Calculated properties

* AlN (P63mc), wurtzite structure, in shear on (11-20) along [0001], other stresses relaxed: r2SCAN meta-GGA shear modulus (at small strain) 124 GPa
* hexagonal ZrB2 (P6/mmm, hexagonal), AlB2 structure, sheared on the (10-10) plane in the [-12-10] direction, all other stresses zero: r2SCAN meta-GGA shear modulus (at small strain) 260 GPa
* cubic Al (Fm-3m, cubic), pure shear stress on the (111) plane in the [-1-12] direction: r2SCAN meta-GGA shear modulus (at small strain) 41 GPa
* cubic AlRu (Pm-3m, cubic), pure shear stress on the (112) plane in the [11-1] direction: r2SCAN meta-GGA shear modulus (at small strain) 103 GPa
* cubic C (Fd-3m, cubic), pure shear stress on the (110) plane in the [001] direction: r2SCAN meta-GGA shear modulus (at small strain) 591 GPa